Computed values

Pb10S9Se in No. 12, +3% uniaxial strain along [001] by PET-OMAD-S (machine-learned potential) → energy relative to the unstrained structure 3.087 meV/atom, σ (uniaxial, tension positive) 1.292 GPa